VSe in P63/mmc, +1% biaxial strain in the (0001) plane by PET-OMat-S (machine-learned potential) (remark: not the ground state) -> energy relative to the unstrained cell 1.688 meV/atom, mean in-plane stress, positive in tension 1.391 GPa
SrPbNb4O12 in P2/m by SevenNet-l3i5 (machine-learned potential) -> energy of formation -2.5 eV per atom
SnCd4Se4Te in R3m, +1.6% biaxial strain in the (0001) plane by BEEF-vdW -> density of states within about 0.2 eV of the Fermi level 0.139 states/eV per atom
CoTa<sub>4</sub>W<sub>5</sub> in P4/mmm by PBEsol -> volume 16 Å³ per atom
MgAlInSnO6 in R3 by PBE0 -> computed band gap 5.1 eV
montroydite (HgO) by r2SCAN+D3(BJ) -> longest distance from O to its first shell of neighbours 2.063 Å
As4SO7 in P-1, at 4.5 GPa by HSE06+D3(BJ) -> computed smallest direct gap 3.906 eV
Fe<sub>5</sub>Hf in F-43m by r2SCAN -> net moment 2.0 μB per atom
GaOs<sub>2</sub>W in P4/mmm by MACE-MPA-0 (machine-learned potential) -> bulk modulus 320 GPa
Ni<sub>3</sub>PdPtCo<sub>5</sub> in Amm2 by r2SCAN -> net moment 1.3 μB per atom
CaSbO<sub>3</sub> in C2/m by r2SCAN -> hole mass (harmonic mean over directions) 1.044 m_e, shear modulus (Hill average) 49.41 GPa, Young's modulus (Hill average) 133.2 GPa, Poisson's ratio (Hill average) 0.347, longitudinal speed of sound in a polycrystal 6.410 km/s
Mn4Rh4CoIr3Si4 in P-43m by PBEsol -> computed band gap 0.0 eV
Ru2AgCu5 in P3m1, on the lattice of Ru2NiCu5 by LDA (remark: doubtful: the average over energy may be far from the value at the Fermi level itself, and can even change the other way) -> density of states within about 0.2 eV of the Fermi level 0.771 states/eV per atom
MnBiO<sub>3</sub> in R3 by r2SCAN+rVV10 (remark: not the ground state) -> net moment 0.2 μB per atom [experimental value: MnBiO3 (phase not stated): saturation moment per atom 0.72 μB (polycrystal, bulk)]
Ta3VCo2 in Fmm2 by r2SCAN+rVV10 -> volume 15 Å³ per atom
Tb<sub>2</sub>Ba<sub>3</sub>O<sub>5</sub>Cl<sub>2</sub> in I4/mmm, +2.4% (110) biaxial strain, out-of-plane dimension fixed by r2SCAN -> net moment 1.0 μB per atom